DFT results

Q: What does r2SCAN meta-GGA give for a neutral O vacancy in diopside (CaMgSi2O6) (C2/c)?
A: The change in net spin moment caused by a single vacancy is 0.00 μ_B.

Q: What does r2SCAN meta-GGA give for the V$_{\mathrm{B}}^{×}$ defect in B1 N2 Ti4 (Cmcm)?
A: The change in net spin moment caused by a single vacancy is 0.00 μ_B.

Q: What does r2SCAN+U give for the V$_{\mathrm{O}}^{×}$ defect in Mn1 O8 W2 Y1 (P2)?
A: The change in net spin moment caused by a single vacancy is -2 μ_B.

Task: estimate the r2SCAN meta-GGA result for the V$_{\mathrm{Co}}^{×}$ defect in Al2 Co3 Si1 (P$\bar{3}$m1).
Answer: change in net spin moment caused by a single vacancy -2.14 μ_B

Task: estimate the r2SCAN+rVV10 result for a neutral Cd vacancy in Cd7ZnTe8 (F-43m).
Answer: change in net spin moment caused by a single vacancy 0.00 μ_B

Task: estimate the r2SCAN+rVV10 result for a neutral O vacancy in Mg3TeO6 (R-3).
Answer: change in net spin moment caused by a single vacancy 0.00 μ_B

Task: estimate the r2SCAN meta-GGA result for the V$_{\mathrm{In}}^{×}$ defect in Ag1 In1 Se4 Sn1 (I$\bar{4}$).
Answer: change in net spin moment caused by a single vacancy 1 μ_B

Task: estimate the r2SCAN meta-GGA result for the V$_{\mathrm{N}}^{×}$ defect in antiperovskite Ca$_3$SbN.
Answer: change in net spin moment caused by a single vacancy 0.00 μ_B

Task: estimate the r2SCAN meta-GGA result for a neutral S vacancy in Rb2Pd3S4 (Fddd).
Answer: change in net spin moment caused by a single vacancy 0.00 μ_B

Task: estimate the r2SCAN meta-GGA result for a neutral N vacancy in CdTi4N3 (P63/mmc).
Answer: change in net spin moment caused by a single vacancy 0.00 μ_B

Q: What does r2SCAN meta-GGA give for a neutral Mg vacancy in Mg3RhIn (Cmcm)?
A: The change in net spin moment caused by a single vacancy is 0.00 μ_B.

Task: estimate the r2SCAN+rVV10 result for the V$_{\mathrm{Au}}^{×}$ defect in Au1 Cu1 Te4 (P2/c).
Answer: change in net spin moment caused by a single vacancy 0.00 μ_B

Task: estimate the r2SCAN meta-GGA result for the V$_{\mathrm{O}}^{×}$ defect in B1 Bi1 O3 (P2$_1$/c).
Answer: change in net spin moment caused by a single vacancy 0.00 μ_B

Q: What does r2SCAN meta-GGA give for the V$_{\mathrm{Ca}}^{×}$ defect in takedaite (Ca$_3$(BO$_3$)$_2$)?
A: The change in net spin moment caused by a single vacancy is 1.9 μ_B.

Task: estimate the r2SCAN meta-GGA result for a neutral Zn vacancy in Zn5Se4S (I-4).
Answer: change in net spin moment caused by a single vacancy 0.64 μ_B

Q: What does r2SCAN meta-GGA give for a neutral Zn vacancy in BeZnSi2P4 (I-4)?
A: The change in net spin moment caused by a single vacancy is 0.00 μ_B.

Q: What does r2SCAN meta-GGA give for a neutral Al vacancy in Al2Hf5N3 (R-3m)?
A: The change in net spin moment caused by a single vacancy is 0.00 μ_B.

Task: estimate the r2SCAN+U result for a neutral O vacancy in Sr2CoSi2O7 (P-421m).
Answer: change in net spin moment caused by a single vacancy 0.00 μ_B

Task: estimate the r2SCAN meta-GGA result for the v$_{\mathrm{O}}^{×}$ defect in scheelite-type YVO$_4$.
Answer: change in net spin moment caused by a single vacancy 2 μ_B

Q: What does r2SCAN meta-GGA give for a neutral Fe vacancy in FeB2 (Pmmn)?
A: The change in net spin moment caused by a single vacancy is 0.16 μ_B.

Task: estimate the r2SCAN meta-GGA result for the V$_{\mathrm{S}}^{×}$ defect in Cs1 Ge1 S5 Ta1 (P$\bar{1}$).
Answer: change in net spin moment caused by a single vacancy 0.00 μ_B

Q: What does r2SCAN meta-GGA give for the V$_{\mathrm{Ag}}^{×}$ defect in Ag1 As1 Pt1 S2 (Cmc2$_1$)?
A: The change in net spin moment caused by a single vacancy is 0.00 μ_B.

Task: estimate the r2SCAN meta-GGA result for the V$_{\mathrm{Cu}}^{×}$ defect in enargite-type Cu$_3$PS$_4$.
Answer: change in net spin moment caused by a single vacancy 0.00 μ_B

Task: estimate the r2SCAN+rVV10 result for the V$_{\mathrm{O}}^{×}$ defect in orthorhombic TbCoO$_3$ (remark: 4f moments left out).
Answer: change in net spin moment caused by a single vacancy 6 μ_B